| Formula | Space group | Theory | Result |
|---|---|---|---|
| HfGe11N16 | Pm | r²SCANh | volume per atom 12.6 Å3/atom |
| chalcopyrite-type ZGP (110) | - | DFT (r2SCAN) | E_vac − E_VBM 5.55 eV |
| AlMnTh (121) | Imma | RPBE | C adsorption energy (RPBE) 1.58 eV |
| chalcopyrite AlGaAs2 | I-42d | DFT (r2SCAN) | electronic dielectric permittivity ε_el (r2SCAN meta-GGA) 9.64 |
| Sn2Ag6Sr | P4/mmm | DFT (r2SCAN) | ΔE_f -0.17 eV per atom |
| Al2PbS4 | Cccm | DFT (r2SCAN) | magnetization M 0.00 μB per atom |
| CdHgMg2S4 | I-42m | DFT (PBEsol) | volume per atom 23.7 Å3/atom |
| PbAg2SeS2 | Cmc2_1 | HSE06+D3 | ΔE_f -0.09 eV per atom |
| Ga6V2Hf3 (100) | Pmmn | DFT (r2SCAN) | E_surf 1.88 J m-2 |
| AgSbTe | C2/m | hybrid DFT (HSE06) | ΔE_f -0.08 eV per atom |
| Y8Si11 | P-6m2 | DFT (r2SCAN) | ΔE_f -0.63 eV per atom |
| CrOF | Pmmn | r²SCAN+U+rVV10 | volume per atom 10.7 Å3/atom |